Computed values

Formula & Functional & Remark & Direction-averaged slow transverse sound speed [km/s] & Direction-averaged fast transverse sound speed [km/s] \\
\hline
beta-Ga$_2$O$_3$ & DFT (r2SCAN) & the longest shear waves are probably too slow & 3.23 & 4.13 \\